First-principles data

## clean NiAl(110), surface Ni atom (bonded to 6 Al and 4 Ni, and to Si of the adsorbate; 0.1 Å below the adsorbate-free surface's top heavy atom) beside reacted SiBr4 (split into Br3Si (on Al and Ni) and Br (on Al and Ni)), 1.08 nm⁻² coverage
r2SCAN on r2SCAN+rVV10 geometries results
remark: other products may be lower
net Bader charge of the nickel atom in the ground state: -1.87 e
net Bader charge of the core-ionized nickel atom, core-hole charge included: -1.07 e

## bare NiSi(010), in the setting Pnma, whose b is the shortest axis, surface Ni atom (bonded to 4 Si, and to O of the adsorbate; 0.1 Å above the adsorbate-free surface's top heavy atom) beside intact adsorbed CF3COOH, coverage 0.89 per nm²
r2SCAN on r2SCAN+rVV10 geometries results
remark: the thin slab distorts; the surface is metastable, as it has a lower form; at best metastable, as a reacted form is lower
net Bader charge of the nickel atom in the ground state: -0.36 e
net Bader charge of the core-ionized nickel atom, core-hole charge included: 0.02 e